Computed values

Compound & Symmetry & Case & Theory & Remark & Result \\
\hline
In₂SbTe₅ & I4/mmm & - & r2SCAN+rVV10 & - & mean atomic volume 30.6 Å³/atom \\
LiFeP2O7 & P-1 & (001) surface & r²SCAN & - & surface energy per unit area 0.46 J m⁻² \\
Ba2Pd3Ge & R-3m & - & r2SCAN-L & - & density ρ 8.20 g/cm³; DOS at EF 0.65 per eV per atom \\
L21 Co₂VGa & - & double counting: fixed, kelvin: 600 & PBEsol+DMFT at 600 K with a fixed double counting & - & percentage of magnetic-ion-derived states at the poorer edge of the DMFT gap Eg, reported as 0 if Eg is zero or set by a wide band 0.00 % \\
B19 WIr & Pmma & (100) surface & r²SCAN & - & work function φ 4.99 eV \\
NaFe₄N₄ & I4/m & (310) facet & r²SCAN & - & surface energy per unit area 1.25 J m⁻² \\
Nb₄MoN₃ & I4mm & - & r²SCAN & - & enthalpy of formation -0.94 eV/atom \\
LaPrAl2O6 & I-42m & neutral O vacancy & r²SCAN & 4f moments left out & vacancy formation energy of the most electronegative element 6.75 eV; vacancy-induced Δμ_tot 0.00 μB \\
K₂O & Pnma & - & r²SCAN & - & shear modulus G 14 GPa; Young's modulus E 35 GPa \\
Y₂BiO₅ & P2₁/c & - & r2SCAN+rVV10 & - & density ρ 6.77 g/cm³; energy above the convex hull of competing phases 33 meV atom⁻¹; cohesive energy Ec 6.08 eV/atom \\
Zn₃WO₆ & C2/c & - & r²SCAN & - & mean atomic volume 11.3 Å³/atom \\
LiCo₂Ga & I4/mmm & - & r²SCAN & - & density ρ 6.91 g/cm³; energy above the convex hull of competing phases 146 meV atom⁻¹; cohesive energy Ec 3.51 eV/atom; DOS at EF 0.29 per eV per atom \\